Simulation summary

According to r2SCAN+rVV10, a slab model of the monoclinic HfO2 (-101) surface (P21/c, free-standing, 8 cation layers) (with 1 × (O replaced by 2 Cl) on each face per 35 Å² cell) (remark: not checked against measurements) has a mean cation Bader charge in cation layer 1 (counted from the surface, mean of both faces) of 2.58 e, a mean cation Bader charge in cation layer 2 (counted from the surface, mean of both faces) of 2.65 e, a mean cation Bader charge in cation layer 3 (counted from the surface, mean of both faces) of 2.65 e and a mean cation Bader charge in cation layer 4 (counted from the surface, mean of both faces) of 2.65 e. At the r2SCAN level, a near-interface Si dangling bond with two O and one Si back-bonds at SiO2 on Si(001) (model 2) (0.9 Å into the amorphous SiO2 from interface 1, total charge +1, reaction: Si-H + H on an anion → bare Si + H2) (remark: one path at one site in one model; the bonds that change differ from those named; the reactants have a lower arrangement; the same calculation in HSE06 missed its lab check) shows a forward barrier of 0.26 eV.